Calculated properties

TASK predicts that an O vacancy near the SiO2/Si0.75Ge0.25(110) interface, Si0.75Ge0.25 coherently strained to Si (d = 5.1 Å from interface 1 into a-SiO2, local coordination 2 × Si) (remark: one site in one model; shallow levels aren't counted) has a charge state stable throughout the band gap of Si0.75Ge0.25 of 0.00 e. HSE gives B on Si's site with added H near the interface of pseudomorphic Si0.75Ge0.25 on Si(001) (Si0.75Ge0.25 side of interface 1, d = 7.6 Å) (remark: one site in one model; shallow levels aren't counted) a charge state stable throughout the band gap of Si0.75Ge0.25 of 0.00 e.